Computed values

cubic strontium titanate [Pm$\bar{3}$m], La$_{\mathrm{Sr}}$ center; r2SCAN with HSE06 band edges + a hydrogenic model with r2SCAN's band mass (remark: less sure for a partly filled d or f shell; the host's gap is unsure; this method missed its lab check); E(+/0) - E$_{VBM}$: 3.33 eV; E$_{CBM}$ - E(+/0): 0.00 eV
In-site Na in free-standing InSe single layer; dielectric-dependent range-separated hybrid r2SCAN (remark: such values missed their lab check); E(−/2−) - E$_{VBM}$: 2.74 eV; E$_{CBM}$ - E(−/2−): 0.44 eV; CTL (-1/-2) w.r.t. vacuum: -4.20 eV
Zn$_2$SnO$_4$ (zinc orthostannate) [P4$_1$22], C$_{\mathrm{Zn}}$ center, 4a site, CN = 6 (O), d$_{avg}$ = 2.13 Å; HSE06 + a hydrogenic model with r2SCAN's band mass (remark: a lower state may be missing; the host's gap may be too narrow); E(2+/+) - E$_{VBM}$: 3.22 eV; E$_{CBM}$ - E(2+/+): 0.11 eV; E(+/0) - E$_{VBM}$: 3.30 eV; E$_{CBM}$ - E(+/0): 0.03 eV
tetragonal perovskite barium titanate, Cl$_{\mathrm{i}}$ center; DD-RSH-CAM (remark: the perfect host is probably unstable at 0 K; a lower state may be missing; the guest may have taken a host atom's site; this method missed its lab check); E(+/−) - E$_{VBM}$: 3.04 eV; E$_{CBM}$ - E(+/−): 1.31 eV
α-quartz silica, Zn$_{\mathrm{Si}}$ center, spin state with total moment 1 μB for defect charge +1 and 0 μB for defect charge 0, metastable form of the defect at charge +1; DFT-r2SCAN (remark: it has rearranged away from the named sites; the same atoms are lower as another defect; the spin is unsure; this method missed its lab check); E(+/0) - E$_{VBM}$: 0.24 eV; E$_{CBM}$ - E(+/0): 6.37 eV
vacant W site in free-standing monolayer 2H-WSe$_2$; dielectric-dependent range-separated hybrid r2SCAN (remark: such values missed their lab check); E(+/0) - E$_{VBM}$: 0.37 eV; E$_{CBM}$ - E(+/0): 2.20 eV; CTL (+1/0) w.r.t. vacuum: -5.39 eV; E(0/−) - E$_{VBM}$: 1.38 eV; E$_{CBM}$ - E(0/−): 1.20 eV; CTL (0/-1) w.r.t. vacuum: -4.39 eV
zinc-blende SiGe [F-43m], B on Si's site next to a vacancy of Si, an ordered alloy, in its lowest form at each charge; DFT-HSE06 (remark: the spin is unsure; not checked against measurements); E(0/−) - E$_{VBM}$: 0.40 eV; pressure coefficient of the (0/-1) charge transition level with respect to the valence band edge: -6 meV/GPa; linear pressure coefficient of E$_{CBM}$ − ε(0/-1): -12 meV/GPa
interstitial Ca solute atom in hydrogenated amorphous silicon carbonitride SiCN:H (39% H), cell average, taking the minimum-energy configuration from each cell; HSE06 on r2SCAN geometries (remark: not checked against measurements; the glass is a bond-switching model); E(2+/0) - E$_{VBM}$: 2.10 eV
Si$_2$ON$_2$ (disilicon dinitride oxide) [Cmc2$_1$], H$_{\mathrm{i}}$ center; DD-RSH-CAM (remark: a lower state may be missing; the host's gap may be too wide; this method missed its lab check); E(+/−) - E$_{VBM}$: 4.86 eV; E$_{CBM}$ - E(+/−): 3.25 eV
2H-molybdenum ditelluride, Zn$_{\mathrm{i}}$ center; DFT-HSE06 (remark: a lower state may be missing; a less sure level; this method missed its lab check); E(+/0) - E$_{VBM}$: 0.71 eV; E$_{CBM}$ - E(+/0): 0.50 eV
FeSi-type ruthenium monosilicide, Mo$_{\mathrm{i}}$ center; r2SCAN with HSE06 band edges (remark: an unsure finite-size correction; a lower state may be missing; spin-orbit coupling matters here, and is left out; less sure for a partly filled d or f shell; a level near a band edge may be too shallow; a charge may not be stable; this method missed its lab check); E(3+/2+) - E$_{VBM}$: 0.24 eV; E$_{CBM}$ - E(3+/2+): 0.50 eV
AlN (aluminum nitride), Hg$_{\mathrm{Al}}$ center, spin state with total moment 2 μB for defect charge +1 and 1 μB for defect charge 0; HISS (remark: this method missed its lab check); E(+/0) - E$_{VBM}$: 0.94 eV; E$_{CBM}$ - E(+/0): 5.68 eV
1T-PtSe$_2$ (monolayer, free-standing), defect: Ti adatom; r2SCAN+rVV10 + SOC (remark: such values missed their lab check); E(2+/+) - E$_{VBM}$: -0.69 eV; E$_{CBM}$ - E(2+/+): 2.09 eV; CTL (+2/+1) w.r.t. vacuum: -6.44 eV
alpha-alumina [R$\bar{3}$c], Ru$_{\mathrm{i}}$ center, spin state with total moment 0 μB for defect charge +2 and 1 μB for defect charge +1; HISS (remark: this method missed its lab check); E(2+/+) - E$_{VBM}$: 6.07 eV; E$_{CBM}$ - E(2+/+): 3.37 eV
3C-silicon carbide [F$\bar{4}$3m], Nb$_{\mathrm{Si}}$ center; HSE06 + a hydrogenic model with r2SCAN's band mass (remark: less sure for a partly filled d or f shell); E(+/0) - E$_{VBM}$: 2.19 eV; E$_{CBM}$ - E(+/0): 0.04 eV
one Tl interstitial in carbon-doped oxide (SiCOH) with one in four bridges being CH$_2$, cell average, taking the minimum-energy configuration from each cell; PBEsol on r2SCAN geometries (remark: not checked against measurements; the glass is a bond-switching model); E(+/0) - E$_{VBM}$: 3.66 eV
cubic Y2O3 [Ia-3], vacancy of O, in its lowest form at each charge; DFT-HSE06 (remark: not checked against measurements); E(+/0) - E$_{VBM}$: 4.19 eV; pressure coefficient of the (+1/0) charge transition level with respect to the valence band edge: 3 meV/GPa; linear pressure coefficient of E$_{CBM}$ − ε(+1/0): 26 meV/GPa
Cl replacing one S atom in isolated 1L puckered SnS; r2SCAN+rVV10 (remark: depends on the cell's size; a carrier spreads over the cell; one charge is never the lowest in HSE06 (negative U); such values missed their lab check); E(+/0) - E$_{VBM}$: 1.53 eV; E$_{CBM}$ - E(+/0): 0.34 eV; CTL (+1/0) w.r.t. vacuum: -3.42 eV; E(0/−) - E$_{VBM}$: 1.62 eV; E$_{CBM}$ - E(0/−): 0.25 eV; CTL (0/-1) w.r.t. vacuum: -3.34 eV
m-zirconia, Mo$_{\mathrm{i}}$ center; DFT-HSE06 (remark: a lower state may be missing; less sure for a partly filled d or f shell; an unsure finite-size correction; the host's gap may be too narrow; this method missed its lab check); E(6+/5+) - E$_{VBM}$: 0.54 eV; E$_{CBM}$ - E(6+/5+): 4.73 eV
anatase titanium dioxide, vanadium-on-Ti substitution; r2SCAN with HSE06 band edges (remark: less sure for a partly filled d or f shell; the host's gap is unsure; this method missed its lab check); E(+/0) - E$_{VBM}$: 2.50 eV; E$_{CBM}$ - E(+/0): 1.14 eV; E(0/−) - E$_{VBM}$: 3.00 eV; E$_{CBM}$ - E(0/−): 0.64 eV
corundum-type gallium oxide, Hf$_{\mathrm{Ga}}$ center; r2SCAN with HSE06 band edges + a hydrogenic model with r2SCAN's band mass (remark: spin-orbit coupling matters here, and is left out; less sure for a partly filled d or f shell; the host's gap may be too narrow; this method missed its lab check); E(+/0) - E$_{VBM}$: 4.62 eV; E$_{CBM}$ - E(+/0): 0.02 eV
2H-molybdenum disulfide, Bi$_{\mathrm{Mo}}$ center; DD-RSH-CAM (remark: spin-orbit coupling matters here, and is left out; this method missed its lab check); E(0/−) - E$_{VBM}$: 0.49 eV; E$_{CBM}$ - E(0/−): 0.98 eV
ceria (CeO$_2$) [Fm$\bar{3}$m], In$_{\mathrm{Ce}}$ center; DFT-HSE06 (remark: r2SCAN misplaces the host's 4f levels; the host's gap may be too narrow; not checked against measurements); E(2+/+) - E$_{VBM}$: 1.02 eV; E$_{CBM}$ - E(2+/+): 2.61 eV; E(+/−) - E$_{VBM}$: 1.49 eV; E$_{CBM}$ - E(+/−): 2.14 eV
alpha-silicon nitride [P31c], Pt$_{\mathrm{Si}}$ center, 6c Wyckoff site, 4 N neighbors, mean distance 1.74 Å; DFT-HSE06 (remark: spin-orbit coupling matters here, and is left out; less sure for a partly filled d or f shell; the host's gap may be too narrow); E(+/0) - E$_{VBM}$: 1.26 eV; E$_{CBM}$ - E(+/0): 4.88 eV; E(0/−) - E$_{VBM}$: 2.48 eV; E$_{CBM}$ - E(0/−): 3.65 eV; E(−/2−) - E$_{VBM}$: 3.59 eV; E$_{CBM}$ - E(−/2−): 2.54 eV
GeAsSe [Pnna], C$_{\mathrm{i}}$ center; r2SCAN+rVV10 with HSE06 band edges (remark: a lower state may be missing; a charge may not be stable); E(0/−) - E$_{VBM}$: 1.65 eV; E$_{CBM}$ - E(0/−): 0.62 eV; E(−/2−) - E$_{VBM}$: 1.73 eV; E$_{CBM}$ - E(−/2−): 0.54 eV
GaN (gallium nitride), N$_{\mathrm{Ga}}$ center, spin state with total moment 1 μB for defect charge +3 and 0 μB for defect charge +2; DFT-HSE06; E(3+/2+) - E$_{VBM}$: 0.29 eV; E$_{CBM}$ - E(3+/2+): 2.92 eV
ferroelectric LiNbO3 [R3c], Na on Nb's site; DD-RSH-CAM; E(+/0) - E$_{VBM}$: 2.51 eV; E$_{CBM}$ - E(+/0): 3.78 eV; E(0/4−) - E$_{VBM}$: 2.76 eV; E$_{CBM}$ - E(0/4−): 3.53 eV
ordered InAs$_{0.25}$P$_{0.75}$ [P$\bar{4}$3m], Al$_{\mathrm{i}}$ center, ordered alloy; r2SCAN+rVV10 with HSE06 band edges (remark: a lower state may be missing; an unsure finite-size correction); E(3+/2+) - E$_{VBM}$: 0.67 eV; E$_{CBM}$ - E(3+/2+): 0.48 eV
hexagonal cadmium selenide, W$_{\mathrm{Cd}}$ center; DFT-HSE06 (remark: spin-orbit coupling matters here, and is left out; less sure for a partly filled d or f shell); E(2+/+) - E$_{VBM}$: 1.30 eV; E$_{CBM}$ - E(2+/+): 0.29 eV
single Au atom inserted into the a-Si:H network at 10 at.% H, cell average, taking the minimum-energy configuration from each cell; PBEsol on r2SCAN geometries (remark: not checked against measurements; a learned potential made the glass); E(+/−) - E$_{VBM}$: 0.37 eV
InP (indium phosphide), F$_{\mathrm{P}}$ center; DD-RSH-CAM (remark: a lower state may be missing); E(2+/0) - E$_{VBM}$: 0.69 eV; E$_{CBM}$ - E(2+/0): 0.76 eV
Se-site vacancy in a freestanding two-dimensional GaSe monolayer; r2SCAN+rVV10 + SOC (remark: such values missed their lab check); E(0/−) - E$_{VBM}$: 1.92 eV; E$_{CBM}$ - E(0/−): 0.65 eV; CTL (0/-1) w.r.t. vacuum: -4.14 eV; E(−/2−) - E$_{VBM}$: 2.65 eV; E$_{CBM}$ - E(−/2−): -0.08 eV; CTL (-1/-2) w.r.t. vacuum: -3.41 eV